First-principles data

## ScAg₄ (231) surface (No. 87)
r2SCAN meta-GGA results
work function Φ: 4.15 eV

## Ti4MnRu3 (P4/mmm), (113) surface
r2SCAN meta-GGA results
work function Φ: 3.76 eV

## MgTiPt₂ (111) surface (No. 225)
r2SCAN meta-GGA results
work function Φ: 3.94 eV

## La3Cu4Si4 (Immm), (013) surface
r2SCAN meta-GGA results
work function Φ: 3.00 eV

## Au₈Sn₃ (010) surface (No. 2)
r2SCAN meta-GGA results
work function Φ: 4.70 eV

## Ba₂RhAg (0001) surface (No. 194)
r²SCAN+rVV10 results
work function Φ: 2.52 eV

## MgAg₂Cd (311) surface (No. 225)
r2SCAN meta-GGA results
work function Φ: 3.96 eV

## YGa₂ (101̄1) surface (No. 191)
r2SCAN meta-GGA results
work function Φ: 4.09 eV

## Zr₂Co₃Si₅ (101) surface (No. 72)
r2SCAN meta-GGA results
work function Φ: 4.40 eV

## In₅Sn₂Bi₅ (201̄) surface (No. 12)
RPBE results
work function Φ: 3.89 eV

## TaRuB (201) surface (No. 51)
r2SCAN meta-GGA results
work function Φ: 4.60 eV

## hexagonal close-packed Lu (101̄0) surface
r²SCAN+rVV10 results
work function Φ: 3.63 eV
experimental value: Lu (hcp, P63/mmc): work function 3.3 eV

## Fe₅Ni₄ (107) surface (No. 139)
r2SCAN meta-GGA results
work function Φ: 4.70 eV

## Tb₃Co₂Ge₄ (100) surface (No. 12)
r2SCAN meta-GGA results
work function Φ: 2.94 eV

## Pd₈Ge₂As (112̄) surface (No. 12)
r2SCAN meta-GGA results
work function Φ: 4.80 eV

## La13Ga2 (P-1), (11-2) surface
r2SCAN meta-GGA results
work function Φ: 3.08 eV

## Fe₄Ga (211) surface (No. 87)
r2SCAN meta-GGA results
work function Φ: 3.90 eV

## Nb3B2 (P4/mbm), (211) surface
r2SCAN meta-GGA results
work function Φ: 3.88 eV
experimental value: Nb3B2 (P4/mbm): work function 3.3 eV (thermionic emission)

## Zr₅BN₄ (310) surface (No. 87)
r2SCAN meta-GGA results
work function Φ: 2.66 eV

## L12 CoPt₃ (111) surface
r2SCAN meta-GGA results
work function Φ: 5.30 eV

## Zr5Sn3C (P63/mcm), (21-30) surface
DFT (PBEsol) results
work function Φ: 4.39 eV

## HfGa (011) surface (No. 57)
r2SCAN meta-GGA results
work function Φ: 4.13 eV

## ZrTaSe₄ (001) surface (No. 10)
r²SCAN+rVV10 results
work function Φ: 5.05 eV

## MgCu2-type LaAl₂ (110) surface
r²SCAN+rVV10 results
work function Φ: 3.72 eV